Crystal  Space group  Functional  Enthalpy of formation [eV per atom]
BeZn3S4  #121  r²SCAN  -1.03